orthorhombic MnTiI₅ in Ama2 | r²SCAN+U | formation enthalpy -0.9 eV/atom